DFT results

crystal & space group & case & functional & mean strain normal to the load axis [%] \\
\hline
ScTaPd6 & P4/mmm & +3% uniaxial strain along [001] & PBEsol & -0.888 \\
Ga2AlBAs4 & P3m1 & -1.5% uniaxial strain along [1-100] & PBEsol & 0.351 \\
CoNiO$_4$ & R$\bar{3}$m & uniaxial strain ε = -3% along [11$\bar{2}$0] & PBE+D3(BJ) & 0.836 \\
ordered Sc$_{0.25}$In$_{0.5}$Al$_{0.25}$N & P4mm & uniaxial strain ε = +1.6% along [110] & PBE & -0.474 \\
ordered WSe$_{0.5}$Te$_{1.5}$ & P3m1 & uniaxial strain ε = -1.5% along [1$\bar{1}$00] & rev-vdW-DF2 & 0.282 \\
wurtzite ZnS & P63mc & +2.4% uniaxial strain along [11-20] & PBEsol & -0.721 \\
Sc$_2$O$_2$Te & I4/mmm & uniaxial strain ε = +2% along [001] & PBE & -0.261 \\
Li2PbMgP2O8 & P-3 & -1.6% uniaxial strain along [11-20] & PBE & 0.471 \\
CuPt-ordered GaAlAs2 & R3m & -1.5% uniaxial strain along [0001] & LDA & 0.330 \\
ZrWN2 & P-6m2 & +2% uniaxial strain along [0001] & PBE & -0.430 \\
Pb3CdSeTe3 & Pmmm & -2.4% uniaxial strain along [010] & PBEsol & 0.186 \\
In$_6$As$_3$SbP$_2$ & P31m & uniaxial strain ε = -3% along [0001] & PBEsol & 0.748 \\
layered perovskite Sr$_2$MoO$_4$ & - & uniaxial strain ε = -2.4% along [110] & PBEsol & 0.842 \\
ordered W$_{0.5}$Mo$_{0.5}$S$_2$ & R3m & uniaxial strain ε = +1.5% along [1$\bar{1}$00] & PBE+D3(BJ) & -0.313 \\
PdNi$_2$ & P$\bar{3}$m1 & uniaxial strain ε = +2% along [0001] & PBEsol & -0.484 \\
trigonal Ge$_2$Sb$_2$Te$_5$ & - & uniaxial strain ε = +1% along [11$\bar{2}$0] & rev-vdW-DF2 & -0.279 \\
α-NaOH & Cmcm & -1.5% uniaxial strain along [010] & PBE & 0.100 \\
NbRuCoAl & P4mm & uniaxial strain ε = +1% along [001] & PBEsol & -0.332 \\
LiAgCl$_2$ & R$\bar{3}$m & uniaxial strain ε = -1.6% along [1$\bar{1}$00] & PBEsol & 0.569 \\
PtCoOSe & R3m & uniaxial strain ε = +2.25% along [1$\bar{1}$00] & PBE & -0.638 \\
ordered Cd$_2$Sn$_{0.5}$Si$_{0.5}$O$_4$ & I$\bar{4}$ & uniaxial strain ε = -0.75% along [001] & PBEsol & 0.301 \\
ordered GaTe$_{0.5}$Se$_{0.5}$ & P$\bar{3}$m1 & uniaxial strain ε = -0.75% along [1$\bar{1}$00] & PBE+D3(BJ) & 0.170 \\
rutile HfO$_2$ & - & uniaxial strain ε = +2% along [110] & PBEsol & -0.255 \\
tetragonal BaO2 & I4/mmm & +1.5% uniaxial strain along [110] & PBEsol & -0.315 \\